[DFT-r2SCAN] ZrC (zirconium monocarbide) (Fm-3m), (111)[11-2] shear loading, all other σij = 0: small-strain shear modulus = 174 GPa